With PBEsol, we obtain for Y2Sc4InN7 [I4mm] a lowest ω$_{opt}$(Γ) (< 0 if imaginary) of 85.44 cm⁻¹. With PET-MAD-S 1.6 (machine-learned potential), we obtain for monoclinic TaZr$_3$Si$_3$Ge [Pm] a lowest ω$_{opt}$(Γ) (< 0 if imaginary) of 110.1 cm⁻¹. With r2SCAN, we obtain for hexagonal Ca$_2$Sc$_2$CAs$_2$ [P$\bar{6}$m2] (+3.6% strain along [0001], no Poisson relaxation) a lowest ω$_{opt}$(Γ) (< 0 if imaginary) of 72.86 cm⁻¹. With PBEsol+D3, we obtain for trigonal Zn$_3$SeTe$_2$ [P3m1] a lowest ω$_{opt}$(Γ) (< 0 if imaginary) of 29.15 cm⁻¹. Calculations on tetragonal AgI [P4/nmm] with optB88-vdW yield a lowest ω$_{opt}$(Γ) (< 0 if imaginary) of 27.20 cm⁻¹. With PBEsol, we obtain for tetragonal zinc oxide ZnO [P4$_2$/mnm] (+3% (001) biaxial strain) (remark: doubtful) a lowest ω$_{opt}$(Γ) (< 0 if imaginary) of 62.54 cm⁻¹, a direction-averaged optical dielectric constant of 5.689 and a long-wavelength refractive index n$_∞$ averaged over polarisation directions of 2.385. As measured, unstrained ZnO (P63mc) has a refractive index of 2 (visible). As measured, unstrained ZnO (wurtzite, P63mc) has an electronic permittivity of 3.75. Calculations on hexagonal Co-Cu compound Co$_5$Cu [P$\bar{6}$m2] with SevenNet-0 (machine-learned potential) yield a lowest ω$_{opt}$(Γ) (< 0 if imaginary) of 41.58 cm⁻¹. With PET-OMat-S (machine-learned potential), we obtain for PtCu2Al3 [P4/mmm] a lowest ω$_{opt}$(Γ) (< 0 if imaginary) of 80.24 cm⁻¹.